{"formula": "SrAlSiH (11-20) surface", "sg": "P3m1", "case": "16.8-Å-thick slab", "xc": "PBEsol", "electron affinity [eV]": 3.57}
{"formula": "uranium tetraaluminide", "sg": "Imma", "xc": "PBEsol", "remark": "not the ground state", "net moment [μB/atom]": 0.43}
{"formula": "titanium ditelluride", "sg": "R-3m", "case": "freestanding sheet, 1-layer slab", "xc": "r2SCAN", "density of states within about 0.2 eV of the Fermi level [states/eV per atom]": 0.416}
{"formula": "V-Ir compound V5Ir", "sg": "Cmmm", "case": "(010) facet, 18.7-Å-thick slab", "xc": "r2SCAN", "mean distance to the nearest neighbour [Å]": 2.522, "distance between the film's outermost nuclei [Å]": 16.68, "shortest distance between two atoms [Å]": 2.481}
{"formula": "Ti-Ta-Nb-Mn compound TiTaNbMn3", "sg": "I4/mmm", "xc": "LDA", "remark": "doubtful: it includes the strain energy of another functional's geometry", "energy of formation [eV/atom]": -0.25}
{"formula": "Nb-Mo compound NbMo4", "sg": "Fmmm", "case": "(010) facet, 9.0-Å-thick slab", "xc": "r2SCAN", "surface energy [J/m2]": 2.88}
{"formula": "delafossite silver indium oxide", "case": "scandium substitutional on indium, on 1 of 7 sublattice sites", "xc": "r2SCAN+D3(BJ)", "substitution energy [eV]": -4.83}
{"formula": "PoSe3 (001) surface", "sg": "Im-3m", "case": "14.7-Å-thick slab", "xc": "r2SCAN", "remark": "doubtful: the k-mesh, or the interpolation on it, may be too coarse", "work function [eV]": 5.15}
{"formula": "MgSbSe2I (010) surface", "sg": "C2/m", "case": "8.1-Å-thick slab", "xc": "r2SCAN", "electron affinity [eV]": 4.02}
{"formula": "Mg-Y-Pt compound Mg4YPt2", "sg": "P42/mnm", "case": "(001) facet, 6.7-Å-thick slab", "xc": "r2SCAN", "work function [eV]": 3.70}
{"formula": "TaMo3Se8", "sg": "Pm", "xc": "LDA", "remark": "doubtful: it includes the strain energy of another functional's geometry", "energy of formation [eV/atom]": -0.75}
{"formula": "zirconium titanium tantalum nitride Zr3Ti2TaN6", "sg": "C2/m", "xc": "PET-OMAD-S (machine-learned potential)", "energy of formation [eV/atom]": -1.82}
{"formula": "SrSiS3", "sg": "Pm-3m", "xc": "PBEsol", "density of states within about 0.4 eV of the Fermi level [states/eV per atom]": 0.403, "shear modulus (Hill average) [GPa]": 43.67, "Young's modulus (Hill average) [GPa]": 110.3, "elastic constant C11 [GPa]": 137.9, "elastic constant C12 [GPa]": 47.16, "elastic constant C44 [GPa]": 42.57}
{"formula": "lanthanum gold sulfide LaAuS2", "sg": "R-3m", "case": "platinum substitutional on gold, on 1 of 7 sublattice sites", "xc": "r2SCAN", "calculated widest gap near the Fermi level [eV]": 1.994, "calculated gap between filled and empty levels [eV]": 0.000}
{"formula": "lithium iron carbide LiFe3C", "sg": "Pm-3m", "xc": "vdW-DF-C09", "net moment [μB/atom]": 1.00}
{"formula": "vanadium boride V3B2", "sg": "P4/mbm", "case": "(101) facet, 7.9-Å-thick slab", "xc": "HSE06", "work function [eV]": 3.84}
{"formula": "AgCu3In", "sg": "P-1", "xc": "r2SCAN", "density of states within about 0.2 eV of the Fermi level [states/eV per atom]": 0.268}
{"formula": "Co3Ag2Cu2", "sg": "R3m", "case": "Ni substituting for Cu (site 2 of 2), 25% Ni", "xc": "PBEsol", "density of states within about 0.4 eV of the Fermi level [states/eV per atom]": 0.821, "spin polarisation near the Fermi level [%]": -59.89, "net spin moment of the cell [μB]": 10.4, "largest spin moment on one atom [μB]": 1.764}
{"formula": "vanadium copper nickel phosphide V18Cu2NiP3", "sg": "P3", "xc": "PBEsol", "volume [Å³/atom]": 12.2}
{"formula": "cesium lithium cadmium oxide CsLiCd3O4", "sg": "Cm", "case": "(010) facet, 3.7-Å-thick slab", "xc": "r2SCAN", "ionization energy [eV]": 3.36}
{"formula": "Rh-Cu compound Rh4Cu5", "sg": "I4/mmm", "case": "aluminum substitutional on copper (next to 4 Cu and 8 Rh), on 1 of 15 sublattice sites", "xc": "r2SCAN", "density of states within about 0.4 eV of the Fermi level [states/eV per atom]": 1.017}
{"formula": "CoAg3Cu2", "sg": "C2/m", "xc": "PBEsol", "net moment [μB/atom]": 0.25}
{"formula": "A15 W3Si", "case": "aluminum substitutional on silicon, on 1 of 8 sublattice sites", "xc": "HSE06", "substitution energy [eV]": -0.18}
{"formula": "Ru-Rh-Pt compound Ru2Rh9Pt", "sg": "P4/mmm", "case": "neutral vacancy on the rhodium sublattice (site 1 of 4), supercell size: 48 atoms, reference: pure elements", "xc": "PET-OMat-S (machine-learned potential)", "defect formation energy [eV]": 1.71}
{"formula": "Ca2Ni4AlSi3", "sg": "C222", "case": "Pb substituting for Si (4-fold site), 1 in 9", "xc": "PBEsol", "density of states within about 0.4 eV of the Fermi level [states/eV per atom]": 0.615}
{"formula": "Ra2FeTaO6", "sg": "Fm-3m", "case": "neutral O vacancy, 40-atom cell", "xc": "HSE06", "remark": "not the ground state; doubtful", "calculated widest gap near the Fermi level [eV]": 1.243}
{"formula": "indium gallium phosphide InGa5P6", "sg": "P-4m2", "case": "neutral indium on the gallium site (site 3 of 3), supercell size: 24 atoms, reference: pure elements", "xc": "PET-OMat-S+D3(BJ) (machine-learned potential)", "defect formation energy [eV]": 0.57}
{"formula": "La-Pt-Ga compound La3Pt4Ga4", "sg": "C2/m", "case": "gold substitutional on platinum (6-fold site), on 1 of 12 sublattice sites", "xc": "PBEsol", "density of states within about 0.4 eV of the Fermi level [states/eV per atom]": 0.501}
{"formula": "TlCdSb", "case": "(010) film, about 10 Å thick", "xc": "PBEsol", "lattice constant a [Å]": 8.078, "lattice constant b [Å]": 8.391, "mean distance to the nearest neighbour [Å]": 2.944, "height between the outermost atoms [Å]": 7.698}
{"formula": "L12 Ag3In", "xc": "r2SCAN+D3(BJ)", "remark": "doubtful", "density of states within about 0.4 eV of the Fermi level [states/eV per atom]": 0.301}
{"formula": "Cs2GeBr6 (110) surface", "sg": "Fm-3m", "case": "3.8-Å-thick slab", "xc": "r2SCAN", "surface energy [J/m2]": 0.13}
{"formula": "Hf-Rh-In compound Hf3Rh4In", "sg": "R-3m", "case": "neutral oxygen interstitial, 32-atom supercell", "xc": "OFR2", "density of states within about 0.4 eV of the Fermi level [states/eV per atom]": 0.620}